DFT results

optB88-vdW//rev-vdW-DF2 gives MoCp2Cl2 adsorbed on Mo(110) precovered with 5.7 CH3 per nm² (simulation cell of 1.75 nm² in the surface plane) (remark: the same calculation in rev-vdW-DF2 missed its lab check on clean surfaces; an adsorbed state may be short-lived; it may split as it lands) a change in adsorption energy from the clean surface (positive if weaker) of 1.90 eV.
rev-vdW-DF2 gives CH3 adsorbed on Ru(10-15) precovered with 2.4 Me-amd per nm² (1.69 nm² cell, Me-amd: N,N'-dimethylacetamidinate) (remark: this method missed its lab check on clean surfaces; the clean surface's cell may differ in width) a change in adsorption energy from the clean surface (positive if weaker) of 0.55 eV.
rev-vdW-DF2 predicts that RhH(CO)4 adsorbed on the Rh(111) surface precovered with 6.0 × 10^14 CO/cm² (simulation cell of 1.01 nm² in the surface plane) (remark: this method missed its lab check on clean surfaces; a ligand is bound by another atom than usual; an adsorbed state may be short-lived; it may split as it lands; a bond is so stretched that an adsorbate may be little more than its pieces; it binds differently on the clean surface) has a change in adsorption energy from the clean surface (positive if weaker) of 0.54 eV.
RPBE//rev-vdW-DF2 gives CH3 on RuAl(100), Al termination, precovered with 3.1 (Cp) per nm² (simulation cell of 1.61 nm² in the surface plane) (remark: the same calculation in rev-vdW-DF2 missed its lab check on clean surfaces; the clean surface's cell may differ in width) a change in adsorption energy from the clean surface (positive if weaker) of 0.80 eV.